PBEsol ΔSCF on r2SCAN+rVV10 geometries predicts that a surface Cu atom (bonded to 7 Cu, and to C of the adsorbate; 0.1 Å above the adsorbate-free surface's top heavy atom; one of 2 alike) beside the adsorbed product of the step ZnEt2 → ZnEt* + Et* on clean Cu(110) surface (coverage 0.93 × 10¹⁴ cm⁻²) (remark: its lab check passed, but had no case like this; the product may have lower forms) has a core-level Cu 2p3/2 binding energy (from the Fermi level, calibrated to one measured line) of 932.51 eV and a core-level Cu 2p3/2 binding-energy shift (relative to the substrate's own line) of -0.30 eV.